DFT-PBEsol run on YIn2Cu3O6 (C2/m) finished: average distance between Y and its 6 nearest neighbours = 2.267 Å, average distance between In and its 6 nearest neighbours = 2.193 Å
DFT-PBEsol run on Na3Y2LuS6 (C2/m) finished: average distance between Y and its 6 nearest neighbours = 2.718 Å, average distance between Lu and its 6 nearest neighbours = 2.678 Å